Na<sub>3</sub>Ca<sub>2</sub>TaO<sub>6</sub> in Fddd, orthorhombic | r2SCAN meta-GGA | bulk modulus K: 93 GPa
CsTe<sub>2</sub>O<sub>6</sub>(01-12) slab in R-3m, rhombohedral | r2SCAN meta-GGA | surface energy: 0.67 J/m²
Be<sub>3</sub>Hg<sub>2</sub>Si<sub>5</sub>As<sub>10</sub>(101) slab in I-4, tetragonal | r2SCAN+rVV10 (remark: may be polar) | surface energy: 1.04 J/m²
Sr2ScInO4F2 in P21/c | r2SCAN with spin-orbit coupling, ΔSCF scaled to measurement | E<sub>abs</sub>(Bi³⁺, A band): 3.17 eV
Rb4Y3BiO8 in P63/mmc | HSE06 hybrid DFT | computed E<sub>gap</sub>: 3.81 eV
Sr<sub>9</sub>Lu<sub>2</sub>Bi<sub>2</sub>Se<sub>9</sub> in C2/m, monoclinic | r2SCAN meta-GGA | bulk modulus K: 45 GPa
Cu<sub>5</sub>O<sub>3</sub>(0001) slab in P-3m1, trigonal | r2SCAN meta-GGA | surface energy: 0.24 J/m²
Rb<sub>2</sub>Ga<sub>2</sub>Se<sub>3</sub> in C2/m, monoclinic | HSE06 hybrid DFT | computed min. direct gap: 2.01 eV | computed energy gap including spin-orbit interaction: 1.99 eV
Co2Rh in Cmcm, (311) surface | r2SCAN meta-GGA | surface energy: 2.26 J/m²
Sr7SnN6 in Pbcn | r2SCAN meta-GGA | computed E<sub>gap</sub>: 1.45 eV
Ag2BiNbO6 in R3 | r2SCAN meta-GGA | average volume per atom: 14.1 A^3/atom
NaMn<sub>6</sub>Ti<sub>8</sub>O<sub>24</sub> in Pmmm, orthorhombic | HSE06 hybrid DFT | computed E<sub>gap</sub>: 1.46 eV
LuTi<sub>2</sub>N<sub>2</sub> in Immm, orthorhombic | DFT (PBEsol) | crystallographic density D<sub>x</sub>: 7.72 g/cm3 | energy relative to competing phases: 30 meV per atom | density of states at the Fermi energy: 0.53 per eV per atom
MnHfN<sub>2</sub>(320) slab in Pna2<sub>1</sub>, orthorhombic | r2SCAN meta-GGA (remark: may be polar) | surface energy: 1.76 J/m²
Y<sub>2</sub>ReIr<sub>3</sub> in R-3m, rhombohedral | RPA on RPBE's orbitals, for r2SCAN's lowest face | γ<sub>RPA</sub>: 2.38 J/m²
BaCu<sub>2</sub>O<sub>4</sub> in I4<sub>1</sub>/a, tetragonal | HSE06 hybrid DFT | computed min. direct gap: 2.26 eV | computed energy gap including spin-orbit interaction: 2.22 eV